Compound	Space group	Case	Functional	Remark	Formation energy [eV]
orthorhombic ordered InP₀.₅As₀.₅	Pmm2	neutral vacant In site (site 6 of 6), 24-atom cell, from the pure elements	PET-OMAD-S+D3(BJ) (machine-learned potential)	-	3.1
rock-salt HfN	Fm3̄m	neutral C interstitial, 32-atom cell, N-rich	r²SCAN	doubtful: it includes the strain energy of another functional's geometry	4.8